Computed values

rev-vdW-DF2 run on reaction Ru(C6H6)(tmm)* → Ru(cyclo[CCHCHCHCHCH])(tmm)* + H* on Ru(0001), tmm: trimethylenemethane finished: carbon-hydrogen distance in the activated complex (bond being broken) = 1.60 Å, absolute value of the transition-state imaginary frequency, frozen slab = 861 1/cm, net QTAIM charge on the adsorbate in the transition state = -0.32 e, ΔZPE‡ (forward) = -0.17 eV
r2SCAN+rVV10 run on monoclinic (P21/c) HfO2 with Lu on 12.5% of the cation sites and Nb on 12.5% of the cation sites, stress-free, one quasi-random Hf24Lu4Nb4O64 cell finished: volumetric mass density = 9.638 g/cm³, effective polar phonon frequency = 336 1/cm
RPBE//rev-vdW-DF2 run on elementary step cyclo[CCCHCHCCCHCH]_ads → CHCHCCCHCHCC_ads at the Al/Ir-terminated IrAl(110) surface (remark: not checked against measurements) finished: energy of reaction with all species adsorbed separately = -0.01 eV
r2SCAN on r2SCAN+rVV10 geometries run on HfAl2O5 (amorphous), one H2O molecule, site of lowest insertion energy in one supercell, nearest atom of the unperturbed glass 2.1 Å from its center, tightest contact H–O 1.38 Å (remark: not checked against measurements; a learned potential made the glass; bonds of the glass change; for the intact gas, which may also react with the glass) finished: solution energy E_sol (gas-phase reference, negative = bound) = -0.19 eV
PBEsol on rescaled r2SCAN geometries run on RhAl (Pm-3m), free-standing 3.13 nm thick (100) film, 21 atomic layers, both faces Al-terminated, 300 K, current along [011] (remark: not checked against measurements) finished: ballistic conductance per unit width G/W = 20.1 G₀/nm, ballistic conductance per unit cross-sectional area = 0.498 ×10¹⁵ S/m², ballistic conductance per unit area normalised by its bulk value = 1.18, CRTA conductivity divided by the bulk value at identical τ = 0.877, percentage of ballistic conductance from the spin channel that dominates transport = 50 %
transition-state theory on HSE06-D3(BJ)//r2SCAN+rVV10 run on amorphous Al2O3 with 7.2 OH per nm², reaction Mo(CO)6 → Mo(CO)5* + CO at a full inhibitor layer of iodoethane (bound by EtI + H* → C2H5* + HI; 4.5 per nm²), 1.11 nm² cell, gas at 10 Pa (remark: not checked against measurements; no saddle was found; one patch of a glass that a learned potential made; the products lie above the transition state; the slab has a lower form; with estimated vibrations) finished: log10 γ (γ = reaction probability per collision) at 250 °C = -19.3
harmonic transition-state theory on r2SCAN+rVV10//rev-vdW-DF2 run on Ta(CH3)(NH3)Cl2* → Ta(NH3)Cl2* + CH3* on TaN(10-11) (ε phase, N-term.) (remark: the same calculation in rev-vdW-DF2 missed its lab check on barriers) finished: lg(k_fwd/s⁻¹) at 200 °C = 9.3, lg(k_fwd/s⁻¹) at 300 °C = 10.1, lg(k_fwd/s⁻¹) at 400 °C = 10.7, log10 of the reverse rate constant in s⁻¹ at 300 °C, per site at unit coverages = 4.8
rev-vdW-DF2//r2SCAN+rVV10 run on beta-ZrF4 (100), reaction Zr(acac)2* + F* + Hacac(g) → Zr(acac)3* + HF(g) at a top Zr atom (originally bonded to 6 F), 1.54 nm² supercell (remark: not checked against measurements; a state may be metastable; crowded by its periodic images) finished: ligand-uptake reaction energy = 0.48 eV
PBEsol ΔSCF on r2SCAN+rVV10 geometries run on a-InGaZnO4 functionalized with OH at 6.9 groups/nm², surface Ga atom (bonded to 4 O, and to F of the adsorbate; 1.1 Å below the adsorbate-free surface's top heavy atom) beside the adsorbed product of the step O-H* + WF6 → O-WF5* + HF, adsorbed at an areal density of 0.86/nm² (remark: its lab check passed, but had no case like this; one small patch, and a learned potential made the glass; the surface is metastable, as it has a lower form; its calibration, in a metal, may not carry over; the product may have lower forms) finished: Ga 2p3/2 core ionization energy (relative to the vacuum level of the surface with no adsorbate, calibrated using one experimental peak) = 1122.21 eV
DFT (r2SCAN) run on m-hafnium oxide, v_Hf, M_tot = 1 μ_B at q = -1, M_tot = 0 μ_B at q = -2, metastable state at q = -1 (remark: one charge is never the lowest (negative U); such energies were too low in their lab check) finished: vertical emission energy for radiative electron capture at charge state -1 = 1.91 eV
transition-state theory on r2SCAN+rVV10 run on a-SiOC (9 at.% C, H-free, Si42C10O64 supercell), reaction Si-C + HF → Si-F + H-C of one molecule with one Si-C bond, single site chosen for low TS energy, bond length: 1.97 Å, attacked Si coordination: 2 O + 2 C, leaving C coordination: 4 Si, angles to the bond at that C: 84°, 104°, 129° (remark: not checked against measurements; the glass is a bond-switching model; no tunnelling or back reaction) finished: pre-exponential factor including the ZPE term at 25 °C (log10 of the value in s⁻¹) = 13.8, intrinsic rate constant at 400 °C with the molecule in place at the bond (log10 of the value in s⁻¹) = 3.2, log10 per-bond rate (s⁻¹, equilibrated with 1 bar of gas, 400 °C) = 0.3, pre-exponential factor including the ZPE term at 400 °C (log10 of the value in s⁻¹) = 12.8, intrinsic rate constant at 900 °C with the molecule in place at the bond (log10 of the value in s⁻¹) = 7.0, log10 per-bond rate (s⁻¹, equilibrated with 1 bar of gas, 900 °C) = 2.6
r2SCAN+rVV10 run on a-SiO2 functionalized with OH at 4.1 groups/nm², C atom (in a molecule with no bond to the surface; bonded to 3 H and O) of intact adsorbed SiMe3(OMe), adsorbed at an areal density of 0.69/nm² (remark: one small patch, and a learned potential made the glass; the surface is metastable, as it has a lower form) finished: bonded C–H distance = 1.09 Å, bonded C–O distance = 1.43 Å, height above the topmost non-hydrogen atom of the adsorbate-free surface = -0.8 Å
hybrid DFT (HSE06) run on silicon-I, Sb_Si-N_i pair, charge +1, spin 1/2, about Cs symmetry, nucleus: Sb with 4 Si at 2.57 to 2.67 Å, part of the defect, 3.32 Å from the atom with the most spin (remark: sensitive to the k-mesh; the isotropic part lacks core polarization) finished: isotropic part of the ¹²¹Sb hyperfine tensor = 735 MHz, anisotropic ¹²¹Sb hyperfine constant b (A∥ = a + 2b) = -33.0 MHz
DFT (r2SCAN) run on TiC (Fm-3m), Ag migration by the interstitial mechanism (remark: not checked against measurements) finished: migration energy for three-dimensional diffusion = 3.83 eV, formation energy of the highest transition state for Ag migration, referenced to bulk Ag = 11.67 eV, energy of the true interstitial relative to the lowest-energy configuration, in which it occupies a host site = 3.10 eV, activation energy for migration as a true interstitial, with no stop on a host atom's site = 0.98 eV
PBE0-D3(BJ)//ωB97X-D3(BJ) run on gas-phase dissociative electron attachment e⁻ + Mo(NMe2)2 → Mo(NMe2)⁻ + NMe2 (remark: not checked against measurements) finished: 0 K thermochemical threshold energy = 2.68 eV
r2SCAN+rVV10 run on β-Si3N4(0001) with mixed NH2 (6.0 per nm²) and NH (6.0 per nm²) termination, reaction N-H* + Ta(NMe2)5 → N-Ta(NMe2)4* + HNMe2 (first ligand exchange), 1.50 nm² supercell finished: d(Ta-N) of the new bond, product = 1.99 Å
rev-vdW-DF2 run on TiSi2(131) surface step SiF3(ad) → SiF2(ad) + F(ad) (Strukturbericht C54, Si/Ti-terminated, cell edges a < b < c) finished: silicon-fluorine distance in the activated complex (bond being broken) = 2.19 Å, absolute value of the transition-state imaginary frequency, frozen slab = 168 1/cm, net QTAIM charge on the adsorbate in the transition state = -0.79 e, ΔZPE‡ (forward) = -0.02 eV
r2SCAN+rVV10 run on rutile-type TiO2(110) slab with 7.8 HBr per nm² adsorbed on its originally bare surface, removal of one surface atom as H2O(g), 1.15 nm² supercell (remark: not checked against measurements; an upper bound; sensitive to the slab's thickness) finished: removal energy at the easiest site found, with any ligands taken from the surface = 0.90 eV
rev-vdW-DF2 run on Al_3 cluster on monolayer MoS2, most stable configuration found, no reaction with the surface (remark: the same calculation in r2SCAN+rVV10 missed its lab check; a cluster changed between flat and heaped in this method; the heaped form may be barely stable, or a saddle) finished: Eb/n relative to isolated adatoms (positive = attractive) = 0.31 eV, detachment energy of one atom to an isolated adatom = 0.60 eV, formation energy per atom with respect to bulk metal = 1.52 eV, average energy per atom needed to remove all atoms of the cluster from the surface to vacuum as free atoms = 1.83 eV
ωB97X-D3(BJ) run on gaseous WClBr3, name: tribromochlorotungsten finished: ZPE = 0.101 eV, smallest harmonic wavenumber = 56 1/cm, maximum harmonic vibrational wavenumber = 422 1/cm
harmonic transition-state theory on rev-vdW-DF2 run on the reaction PtCl2(CO)2* → PtCl2(CO)* + CO* on Si-terminated PtSi(011) (axes b < a < c) (remark: this method missed its lab check on barriers; it probably has a faster way to split; only an estimate, as no saddle converged) finished: log10 of the reverse rate constant in s⁻¹ at 300 °C, per site at unit coverages = 7.4, common logarithm of the reaction probability per molecule striking the surface from the gas at 300 °C = 0.0
RPBE//rev-vdW-DF2 run on N-transfer step from adsorbed CH3C(C)N to the Mo(321) surface, CH3C(C)N* → CH3CC* + N* (remark: not checked against measurements) finished: energy of reaction with all species adsorbed separately = -0.64 eV
HSE06-D3(BJ) on r2SCAN+rVV10 geometries run on one Ne atom on free-standing monolayer 1H-MoS2 with O in place of one S of the upper face (remark: r2SCAN+rVV10 missed its lab check on the few such cases measured; bonds of the sheet break open; new bonds form within the sheet; assumes that the spin changes freely; partly strain, at r2SCAN+rVV10's lattice constant) finished: barrier to pass through the sheet from its physisorption well on the upper side = 8.35 eV
rev-vdW-DF2//PBE0-D3(BJ) run on the gas-phase reaction SiH3OCH(CH3)2 → CH3C(CH3)O + SiH4 (remark: not checked against measurements) finished: ΔH_rxn at 298 K = 118.6 kJ mol⁻¹
HISS run on β-Ga2O3 (C2/m), vacancy of O next to a vacancy of O, on the O site with 3 Ga neighbours at a mean 1.91 Å and the O site with 3 Ga neighbours at a mean 1.87 Å, net spin 1 μB at charge +1 and 0 μB at charge 0, in a metastable form at charge 0 (remark: one charge is never the lowest (negative U); one vibration describes it poorly; the host also self-traps holes; such values missed their lab check) finished: emission FWHM at 0 K for hole capture in charge state 0 = 0.45 eV
one-shot HSE06 on r2SCAN+rVV10 orbitals and geometries run on free-standing (001) slab of monoclinic (P21/c) ZrO2 with 6 cation layers, 2 O replaced by NH on each surface per 27 Å² cell (remark: not checked against measurements) finished: surface energy per unit area (mean of both faces, relative to the crystal and free NH3 and H2O at 0 K) = 2.65 J/m2, formation energy relative to bulk monoclinic P21/c and gas-phase NH3 and H2O at 0 K = 739.4 meV per cation, total-energy change per substitution of NH for O on the bare film, with uptake of NH3 and release of H2O (negative when energetically favoured) = 0.982 eV
harmonic transition-state theory on RPBE//rev-vdW-DF2 run on reaction MoI4* + SiH3* → MoI3* + SiH3I* on the Si-terminated tetragonal MoSi2(112) surface (remark: a lower path, on which other bonds change too, may exist; no saddle, as the path falls straight to the products; further bonds break past the saddle) finished: log10 of the site-normalized forward rate constant in s⁻¹ at unit coverages, 200 °C = 4.6, log10 of the site-normalized forward rate constant in s⁻¹ at unit coverages, 300 °C = 5.7, log10 of the site-normalized forward rate constant in s⁻¹ at unit coverages, 400 °C = 6.4, log10 of the reverse rate constant in s⁻¹ at 300 °C, per site at unit coverages = -1.4
ωB97M-V/SMD//B3LYP-D4 run on aqueous cleavage of the Si-O bond of Si(OH)-O at a corner of the prism Si6O9, on the edge between its two triangles, whose other corners bear H (a cluster model of SiO2) by acid hydrolysis with H3O⁺, explicit solvation by 3 further H2O, 1 mol dm⁻³ etchant, by an associative mechanism (remark: this method missed its lab check; in ωB97M-V/SMD it lies below a neighboring minimum, so is no barrier from that side; probably too high, as the hydronium must stay beside the bond) finished: Gibbs energy ΔG at 25 °C of transition state 3 (silicon–oxygen bond cleavage accompanied by hydrogen transfer) referenced to infinitely separated reactants = 97.6 kJ mol⁻¹
DFT (r2SCAN) run on ReAl6 (Cmcm), v_Re (remark: not checked against measurements; a lower path may exist; may not be converged with the cell's size) finished: ΔVm along a = 1.6 Å³, effective attempt frequency ν* from the Vineyard formula, a direction = 57 THz, absolute value of the saddle-point imaginary phonon frequency for diffusion along a = 1.7 THz
ωB97M-V/SMD//B3LYP-D4 run on TS1 (aqueous Si–Ge cleavage by OH⁻, SiH2(OH)-Ge(SiH3)3 cluster model of SiGe), 3 further explicit waters, etchant at 1 mol/L, direct path with no adduct; at this point: Si-O forms, Si-Ge breaks and H transfer finished: Si–Ge(leaving group) Wiberg bond index = 0.79, IAO partial charge of the central Si = 1.02 e, IAO-derived partial atomic charge on the Ge being displaced = -0.36 e, Wiberg bond index of the forming Si–O bond = 0.25
B3LYP-D4/C-PCM with no outer waters run on aqueous species Au(C3H4N2)(OH)(H2O)2²⁺, square planar, singlet, ligand bound by 1 ring N, protonated at ring N; ligand, in any protonation state: pyrazole finished: length of the bond between Au and the ring N of the ligand = 1.990 Å, Au–O(hydroxide) bond distance = 1.948 Å, shortest Au–OH2 bond length = 2.047 Å, d_max(Au–OH2) = 2.078 Å
DFT-PBEsol run on In2PdLi (Fm-3m) (remark: not checked against measurements) finished: electron-phonon coupling constant λ = 0.427, λtr = 0.432, Allen-Dynes logarithmic average phonon frequency = 9.59 meV